Calculated properties

## gaseous TaF4(NiPr2)⁻, doublet, anion of: (diisopropylamido)tetrafluorotantalum
ωB97X-D3(BJ) results
highest fluorine atomic spin population (Hirshfeld): 0.05
Hirshfeld α−β spin population on the diisopropylamido ligand: 0.09